With r2SCAN+rVV10, we obtain for Ba6Sn7S20 [C2/c] an electron density-of-states effective mass of 1.6 m_0, a 300 K effective density of conduction-band states NC of 5.3e+19 cm^-3, an energy difference between the first and second conduction bands of 0.05 eV, a hole effective mass of 2.6 m_0, an effective hole mass for density of states calculations of 2.2 m_0 and a valence-band effective DOS at room temperature of 7.9e+19 cm^-3.
With r2SCAN+rVV10, we obtain for K5Na3Cl8 [R-3m] an electron density-of-states effective mass of 0.43 m_0, a 300 K effective density of conduction-band states NC of 7.2e+18 cm^-3, an energy difference between the first and second conduction bands of 1.22 eV, a hole effective mass of 3.7 m_0, an effective hole mass for density of states calculations of 6.4 m_0 and a valence-band effective DOS at room temperature of 4.1e+20 cm^-3.
Calculations on RaHI [P4/nmm] with r2SCAN+rVV10 yield an electron density-of-states effective mass of 0.48 m_0, a 300 K effective density of conduction-band states NC of 8.3e+18 cm^-3, an energy difference between the first and second conduction bands of 0.91 eV, a hole effective mass of 0.86 m_0, an effective hole mass for density of states calculations of 0.89 m_0 and a valence-band effective DOS at room temperature of 2.1e+19 cm^-3.
With r2SCAN+rVV10, we obtain for CsRbSiSe2S [C2/m] an electron density-of-states effective mass of 1.5 m_0, a 300 K effective density of conduction-band states NC of 4.5e+19 cm^-3, an energy difference between the first and second conduction bands of 0.55 eV, a hole effective mass of 3.6 m_0, an effective hole mass for density of states calculations of 5.1 m_0 and a valence-band effective DOS at room temperature of 2.9e+20 cm^-3.
Calculations on SbAsO4 [C2/c] with DFT (r2SCAN) yield an electron density-of-states effective mass of 1.5 m_0, a 300 K effective density of conduction-band states NC of 4.6e+19 cm^-3, an energy difference between the first and second conduction bands of 1.10 eV, a hole effective mass of 4.7 m_0, an effective hole mass for density of states calculations of 9.9 m_0 and a valence-band effective DOS at room temperature of 7.8e+20 cm^-3.
With DFT (r2SCAN), we obtain for Sr3(SeO3)2Cl2 [C2] an electron density-of-states effective mass of 2.4 m_0, a 300 K effective density of conduction-band states NC of 9.3e+19 cm^-3, an energy difference between the first and second conduction bands of 0.54 eV, a hole effective mass of 4.5 m_0, an effective hole mass for density of states calculations of 12 m_0 and a valence-band effective DOS at room temperature of 1e+21 cm^-3.
With r2SCAN+rVV10, we obtain for LaBr2Cl [P21/m] an electron density-of-states effective mass of 27 m_0, a 300 K effective density of conduction-band states NC of 3.6e+21 cm^-3, an energy difference between the first and second conduction bands of 0.00 eV, a hole effective mass of 1.8 m_0, an effective hole mass for density of states calculations of 2.6 m_0 and a valence-band effective DOS at room temperature of 1.1e+20 cm^-3.
With DFT (r2SCAN), we obtain for AgSb2O6 [C2/m] an electron density-of-states effective mass of 2.8 m_0, a 300 K effective density of conduction-band states NC of 1.2e+20 cm^-3, an energy difference from the first conduction band to the next with the same spin of 2.22 eV, a hole effective mass of 1.3 m_0, an effective hole mass for density of states calculations of 3.0 m_0 and a valence-band effective DOS at room temperature of 1.3e+20 cm^-3.
Calculations on Sr2Sb2O2S3 [C2/m] with DFT (r2SCAN) yield an electron density-of-states effective mass of 0.72 m_0, a 300 K effective density of conduction-band states NC of 1.5e+19 cm^-3, an energy difference between the first and second conduction bands of 0.70 eV, a hole effective mass of 0.55 m_0, an effective hole mass for density of states calculations of 0.83 m_0 and a valence-band effective DOS at room temperature of 1.9e+19 cm^-3.
With DFT (r2SCAN), we obtain for NaLiO [P4/nmm] an electron density-of-states effective mass of 0.53 m_0, a 300 K effective density of conduction-band states NC of 9.6e+18 cm^-3, an energy difference between the first and second conduction bands of 2.97 eV, a hole effective mass of 2.6 m_0, an effective hole mass for density of states calculations of 7.9 m_0 and a valence-band effective DOS at room temperature of 5.5e+20 cm^-3.
With DFT (r2SCAN), we obtain for caesium gadolinium sulfate [P-3] an electron density-of-states effective mass of 31 m_0, a 300 K effective density of conduction-band states NC of 4.2e+21 cm^-3, an energy difference from the first conduction band to the next with the same spin of 0.05 eV, an energy separation to the opposite-spin conduction band minimum of 1.43 eV, a hole effective mass of 12 m_0 and an effective hole mass for density of states calculations of 21 m_0.
With r2SCAN+rVV10, we obtain for CaRe3(OH)3S4·3H2O [P-3] an electron density-of-states effective mass of 22 m_0, a 300 K effective density of conduction-band states NC of 2.6e+21 cm^-3, an energy difference between the first and second conduction bands of 0.28 eV, a hole effective mass of 12 m_0, an effective hole mass for density of states calculations of 12 m_0 and a valence-band effective DOS at room temperature of 1e+21 cm^-3.
Calculations on Y(SH)3 [P63/m] with DFT (r2SCAN) yield an electron density-of-states effective mass of 0.57 m_0, a 300 K effective density of conduction-band states NC of 1.1e+19 cm^-3, an energy difference between the first and second conduction bands of 0.52 eV, a hole effective mass of 0.84 m_0, an effective hole mass for density of states calculations of 0.88 m_0 and a valence-band effective DOS at room temperature of 2.1e+19 cm^-3.
With DFT (r2SCAN), we obtain for AgHg2AsO4 [Pbam] an electron density-of-states effective mass of 0.30 m_0, a 300 K effective density of conduction-band states NC of 4e+18 cm^-3, an energy difference between the first and second conduction bands of 1.73 eV, a hole effective mass of 0.84 m_0, an effective hole mass for density of states calculations of 0.92 m_0 and a valence-band effective DOS at room temperature of 2.2e+19 cm^-3.
Calculations on α-anhydrous magnesium chloride with r2SCAN+rVV10 yield an electron density-of-states effective mass of 0.38 m_0, a 300 K effective density of conduction-band states NC of 5.9e+18 cm^-3, an energy difference between the first and second conduction bands of 1.23 eV, a hole effective mass of 1.6 m_0, an effective hole mass for density of states calculations of 3.2 m_0 and a valence-band effective DOS at room temperature of 1.4e+20 cm^-3.
Calculations on Tl2InPu3O12 [C2] with DFT (r2SCAN) yield an electron density-of-states effective mass of 1.6 m_0, a 300 K effective density of conduction-band states NC of 5e+19 cm^-3, an energy difference from the first conduction band to the next with the same spin of 0.03 eV, an energy separation to the opposite-spin conduction band minimum of 0.46 eV, a hole effective mass of 6.3 m_0 and an effective hole mass for density of states calculations of 5.3 m_0.
Calculations on RaMg2Bi2 [P-3m1] with r2SCAN+rVV10 yield an electron density-of-states effective mass of 0.068 m_0, a 300 K effective density of conduction-band states NC of 4.5e+17 cm^-3, an energy difference between the first and second conduction bands of 0.53 eV, a hole effective mass of 0.42 m_0, an effective hole mass for density of states calculations of 0.87 m_0 and a valence-band effective DOS at room temperature of 2e+19 cm^-3.
Calculations on Na3OsH7 [P42/mnm] with DFT (r2SCAN) yield an electron density-of-states effective mass of 2.0 m_0, a 300 K effective density of conduction-band states NC of 7e+19 cm^-3, an energy difference between the first and second conduction bands of 0.38 eV, a hole effective mass of 16 m_0, an effective hole mass for density of states calculations of 18 m_0 and a valence-band effective DOS at room temperature of 2e+21 cm^-3.
With r2SCAN+rVV10, we obtain for Rb2MgBrCl3 [Immm] an electron density-of-states effective mass of 0.40 m_0, a 300 K effective density of conduction-band states NC of 6.3e+18 cm^-3, an energy difference between the first and second conduction bands of 0.86 eV, a hole effective mass of 1.6 m_0, an effective hole mass for density of states calculations of 3.2 m_0 and a valence-band effective DOS at room temperature of 1.4e+20 cm^-3.
With DFT (r2SCAN), we obtain for Na6CoS4 [P63mc] an electron density-of-states effective mass of 3.7 m_0, a 300 K effective density of conduction-band states NC of 1.8e+20 cm^-3, an energy difference from the first conduction band to the next with the same spin of 0.00 eV, a hole effective mass of 11 m_0, an effective hole mass for density of states calculations of 8.2 m_0 and a valence-band effective DOS at room temperature of 5.9e+20 cm^-3.
With DFT (r2SCAN), we obtain for LiTaO2F2 [P21/c] an electron density-of-states effective mass of 7.3 m_0, a 300 K effective density of conduction-band states NC of 4.9e+20 cm^-3, an energy difference between the first and second conduction bands of 0.00 eV, a hole effective mass of 7.0 m_0, an effective hole mass for density of states calculations of 12 m_0 and a valence-band effective DOS at room temperature of 1e+21 cm^-3.
Calculations on titanium pyroarsenate [C2/c] with DFT (r2SCAN) yield an electron density-of-states effective mass of 1.9 m_0, a 300 K effective density of conduction-band states NC of 6.4e+19 cm^-3, an energy difference between the first and second conduction bands of 0.09 eV, a hole effective mass of 3.9 m_0, an effective hole mass for density of states calculations of 5.5 m_0 and a valence-band effective DOS at room temperature of 3.2e+20 cm^-3.
Calculations on CsBiSnCl6 [P312] with r2SCAN+rVV10 yield an electron density-of-states effective mass of 0.95 m_0, a 300 K effective density of conduction-band states NC of 2.3e+19 cm^-3, an energy difference between the first and second conduction bands of 0.56 eV, a hole effective mass of 17 m_0, an effective hole mass for density of states calculations of 15 m_0 and a valence-band effective DOS at room temperature of 1.4e+21 cm^-3.
With DFT (r2SCAN), we obtain for Na4CrRh3S8 [R-3m] an electron density-of-states effective mass of 0.89 m_0, a 300 K effective density of conduction-band states NC of 2.1e+19 cm^-3, an energy difference from the first conduction band to the next with the same spin of 0.05 eV, a hole effective mass of 3.1 m_0, an effective hole mass for density of states calculations of 6.5 m_0 and a valence-band effective DOS at room temperature of 4.2e+20 cm^-3.